Computed values

- 3C-SiC (F-43m, cubic), substitutional zinc impurity at the silicon site (Zn_{Si}), charge q = 0, 2S = 2, n_def = 1×10²⁰ cm⁻³: HSE06 (partly with r²SCAN force constants) + T-matrix and Boltzmann transport (remark: the same calculation in r2SCAN missed its lab check; leaves out scattering by the defect's spin or reorientation; rough, as its spin state depends on the k-points) mean defect scattering rate of 2 THz phonons 1.3 ns⁻¹, mean defect scattering rate of 3 THz phonons 16 ns⁻¹, mean defect scattering rate of 4 THz phonons 480 ns⁻¹, mean defect scattering rate of 6 THz phonons 160 ns⁻¹, mean defect scattering rate of 8 THz phonons 120 ns⁻¹, mean defect scattering rate of 12 THz phonons 85 ns⁻¹
- monoclinic Ga2O3, lithium interstitial (Li_{i}), 1×10²⁰ cm⁻³ of defects in the +1 charge state, neglecting phonon-carrier scattering: r²SCAN + T-matrix and Boltzmann transport (remark: this method missed its lab check on dopants that give free carriers; the defect's scattering is probably a little low; the longest shear waves are probably too slow) mean defect scattering rate of 1 THz phonons 0.24 ns⁻¹